{"formula": "monoclinic Pb4Sn2SeSTe4", "sg": "C2", "xc": "AM05", "heat of formation [eV/atom]": -0.37}
{"formula": "SrAgNiZn", "sg": "R3m", "xc": "MACE-MPA-0 (machine-learned potential)", "bulk elastic modulus [GPa]": 45}